Simulation summary

When Au2SiO3 (space group Cc) is calculated with M05, the median energy of optical excitations is 8.815 eV.
When a (110)-oriented surface of yttrium aluminum carbide YAlC (space group Cmcm) (13.0 Å film) is calculated with PBEsol, the work function is 3.34 eV.
We ran PBEsol on LaSc2NO2 (space group P-3m1) and found that its density of electronic states g(E) within roughly 0.2 eV on either side of the Fermi level is 0.227 states/eV per atom, its Hill-averaged shear modulus G_H is 126.8 GPa, its modulus of elasticity (Hill average) is 307.1 GPa, its stiffness matrix element C11 is 348.1 GPa, its stiffness matrix element C12 is 78.31 GPa and its stiffness matrix element C13 is 105.2 GPa.
We ran PBEsol on intermetallic La2Ag3CuSn4 (space group P-4m2) and found that its density of electronic states g(E) within roughly 0.4 eV on either side of the Fermi level is 0.390 states/eV per atom.
We ran HSE06 on a (11-20)-oriented surface of hafnium gallium carbide Hf2GaC (space group R-3m) (9.8 Å film) (remark: doubtful: it includes the strain energy of another functional's geometry) and found that its surface formation energy is 2.57 J/m^2.
We ran r2SCAN on a neutral Pt antisite on the Cu site (PtCu) (site 4 of 4) in intermetallic Pt2AuCu9 (space group P4/mmm) (48-atom cell) and found that its density of electronic states g(E) within roughly 0.4 eV on either side of the Fermi level is 0.340 states/eV per atom.
When a (100)-oriented surface of perovskite NaCoF3 (11.2 Å film) is calculated with HSE06 (remark: not the ground state), the maximum atom-resolved spin moment is 2.733 μ_B.
We ran HSE12s on intermetallic Ti3WRu4 (space group R-3m) and found that its density of electronic states g(E) within roughly 0.2 eV on either side of the Fermi level is 0.507 states/eV per atom.